Computed values

interstitial H near the interface of nitrided SiO2 on Si0.75Ge0.25(110) strained to Si, 0.5 Å into the amorphous SiO2 from interface 1, bonded to 1 N at charge +1, bonded to 1 Si at charge -1 | r²SCAN (remark: one site in one model; one charge is only metastable; the same calculation in HSE06 missed its lab check) | (+1/-1) charge transition level above the VBM of Si$_{0.75}$Ge$_{0.25}$ 0.73 eV